DFT results

We ran r2SCAN with semicore states on an O atom (bonded to 2 In and 1 Ga at 1.92 to 2.21 Å) in amorphous InGaZnO4 (cooled at 270 K/ps) (defect-free, quenched sample 4) (remark: such values missed their lab check; a learned potential made the glass; the sign means little, as η is near 1) and found that its oxygen-17 quadrupolar coupling C_Q is 5.03 MHz.